DFT results

According to r2SCAN, a free-standing (0001) nanofilm (thickness 1.96 nm) of Ta2N (No. 164) (12 atomic planes, both surfaces ending in Ta 1.26 Å above the adjacent N plane as cut) has a geometry-optimised interlayer separation (layers 1 and 2 from the top) of 1.236 Å, a geometry-optimised interlayer separation (layers 2 and 3 from the top) of 1.231 Å and a geometry-optimised interlayer separation (layers 3 and 4 from the top) of 2.370 Å.

According to PBEsol, a free-standing 0.68 nm thick (111) film of Pt (Fm-3m) (3 atomic layers, with 7.5 H atoms/nm² adsorbed in an ordered layer on the top face) has a geometry-optimised interlayer separation (layers 1 and 2 from the top) of 2.307 Å and a geometry-optimised interlayer separation (layers 2 and 3 from the top) of 2.285 Å.

According to r2SCAN, a free-standing 1.73 nm thick (010) film of ZrSi2 (Cmcm) (11 atomic layers, both faces Si-terminated and cut 2.14 Å above the next Zr layer) has a geometry-optimised interlayer separation (layers 1 and 2 from the top) of 2.237 Å, a geometry-optimised interlayer separation (layers 2 and 3 from the top) of 0.679 Å and a geometry-optimised interlayer separation (layers 3 and 4 from the top) of 1.580 Å.

According to r2SCAN, a free-standing (110) nanofilm (thickness 1.13 nm) of CoSi2 (No. 225) (slab of 6 atomic layers, ordered H adlayer (5 atoms/nm²) on the top surface) has a geometry-optimised interlayer separation (layers 1 and 2 from the top) of 1.853 Å, a geometry-optimised interlayer separation (layers 2 and 3 from the top) of 1.888 Å and a geometry-optimised interlayer separation (layers 3 and 4 from the top) of 1.869 Å.

According to r2SCAN, a free-standing 1.46 nm thick (110) film of PtAl2 (Fm-3m) (7 atomic layers) has a geometry-optimised interlayer separation (layers 1 and 2 from the top) of 1.991 Å, a geometry-optimised interlayer separation (layers 2 and 3 from the top) of 2.081 Å and a geometry-optimised interlayer separation (layers 3 and 4 from the top) of 2.085 Å.

According to r2SCAN, a free-standing (10-10) nanofilm (thickness 0.76 nm) of Ni2Al3 (No. 164) (7 atomic planes thick, aluminum outermost on each side) has a geometry-optimised interlayer separation (layers 1 and 2 from the top) of 1.093 Å, a geometry-optimised interlayer separation (layers 2 and 3 from the top) of 1.168 Å and a geometry-optimised interlayer separation (layers 3 and 4 from the top) of 1.150 Å.

At the r2SCAN level, a free-standing 0.43 nm thick (10-11) film of TaSi2 (P6222) (11 atomic layers, both faces Si-terminated and cut 0.67 Å above the next Si layer) (remark: magnetic here, unlike the bulk, perhaps spuriously) shows a geometry-optimised interlayer separation (layers 1 and 2 from the top) of 0.202 Å, a geometry-optimised interlayer separation (layers 2 and 3 from the top) of 0.521 Å and a geometry-optimised interlayer separation (layers 3 and 4 from the top) of 0.584 Å.

According to r2SCAN, a free-standing (10-10) nanofilm (thickness 1.78 nm) of Ti (No. 194) (14-atomic-layer slab, Ti-terminated on both sides with an unrelaxed first interlayer spacing of 0.85 Å) (remark: magnetic here, unlike the bulk, perhaps spuriously; the density wasn't fully converged) has a geometry-optimised interlayer separation (layers 1 and 2 from the top) of 0.807 Å, a geometry-optimised interlayer separation (layers 2 and 3 from the top) of 1.618 Å and a geometry-optimised interlayer separation (layers 3 and 4 from the top) of 0.874 Å.

At the r2SCAN level, a free-standing 1.78 nm thick (001) film of TiSi2 (Cmcm) (10 atomic layers) shows a geometry-optimised interlayer separation (layers 1 and 2 from the top) of 1.755 Å, a geometry-optimised interlayer separation (layers 2 and 3 from the top) of 1.807 Å and a geometry-optimised interlayer separation (layers 3 and 4 from the top) of 1.781 Å.

At the r2SCAN level, a free-standing (10-10) nanofilm (thickness 3.11 nm) of Re (No. 194) (26-atomic-layer slab, Re-terminated on both sides with an unrelaxed first interlayer spacing of 0.80 Å) shows a geometry-optimised interlayer separation (layers 1 and 2 from the top) of 0.669 Å, a geometry-optimised interlayer separation (layers 2 and 3 from the top) of 1.588 Å and a geometry-optimised interlayer separation (layers 3 and 4 from the top) of 0.784 Å.